First-principles data

PBE gives cubic ScAu (No. 221) a total magnetic moment per atom of 0.00 μB per atom.
r²SCAN+rVV10 predicts that MgAgAs-type LuAuSn has a total magnetic moment per atom of 0.00 μB per atom.